First-principles data

crystal; functional; remark; energy at the step's foot relative to the terrace [eV]
isolated Cu adatom at an W-alloyed A-type step edge on Cu(111) (W in alternate edge sites); r2SCAN+rVV10; "the slab's magnetism may be an artefact; the added element's arrangement is assumed"; -0.974
single Rh adatom at a close-packed step on vicinal Mo(110); r2SCAN+rVV10; the slab's magnetism may be an artefact; -0.293
single Ir adatom at an Cu-substituted B-type step of Ir(111), with every second edge atom replaced by Cu; r2SCAN+rVV10; "the adatom is metastable, as it's lower once it enters or rearranges the surface; the added element's arrangement is assumed"; -0.941
single Rh adatom at an Al-substituted B-type step of Rh(111), with every second edge atom replaced by Al; DFT (PBEsol); "the adatom is metastable, as it's lower once it enters or rearranges the surface; the added element's arrangement is assumed"; -1.032
W monomer at an A step (square microfacet) on Ru(0001); r2SCAN+rVV10; "the adatom is metastable, as it's lower once it enters or rearranges the surface; the slab's magnetism may be an artefact"; -1.293
single Ag adatom at a triangular-microfacet step edge (B step) on the (0001) face of Co; r2SCAN+rVV10; -; -0.408
single W adatom at a close-packed step on vicinal Ag(100); DFT (PBEsol); the adatom is metastable, as it's lower once it enters or rearranges the surface; -0.576
single Ir adatom at a close-packed step on vicinal W(110); r2SCAN+rVV10; the slab's magnetism may be an artefact; -0.204
single Ru adatom at a triangular-microfacet step edge (B step) on the (111) face of Pt; RPBE; -; -0.779
single Pd adatom at an A-type step on Pd(111); DFT (PBEsol); -; -0.859
single Mo adatom at a triangular-microfacet step edge (B step) on the (111) face of Al; r2SCAN+rVV10; "the adatom is metastable, as it's lower once it enters or rearranges the surface; functionals disagree on its spin"; -1.450